Calculated properties

| crystal | space group | theory | remark | result |
|---|---|---|---|---|
| orthorhombic perovskite ErAlO₃ | - | HSE | 4f levels left out | theoretical energy band gap 7.76 eV |
| tetragonal Hf₂Nb₄Ag | I4/mmm, #139 | r²SCAN | - | heat of formation -0.01 eV/atom |